First-principles data

Compound, System, Theory, Remark, Result
an isolated pair of neutral Lu and Hg atoms, "lowest electronic state found, relative to the separate atoms", scalar-relativistic MP2, not checked against measurements, interaction energy at a separation of 1.5 Å 35.73 eV; interaction energy at a separation of 1.6 Å 24.12 eV; interaction energy at a separation of 1.8 Å 11.04 eV; interaction energy at a separation of 2 Å 4.857 eV; interaction energy at a separation of 2.2 Å 1.936 eV; interaction energy at a separation of 2.4 Å 0.582 eV
an isolated pair of neutral Ta and Pb atoms, "lowest electronic state found, relative to the separate atoms", scalar-relativistic ωB97M-V, "not checked against measurements; lacks spin-orbit coupling, which matters here", interaction energy at a separation of 1.2 Å 144.8 eV; interaction energy at a separation of 1.3 Å 95.86 eV; interaction energy at a separation of 1.4 Å 63.76 eV; interaction energy at a separation of 1.5 Å 42.44 eV; interaction energy at a separation of 1.6 Å 28.15 eV; interaction energy at a separation of 1.8 Å 11.58 eV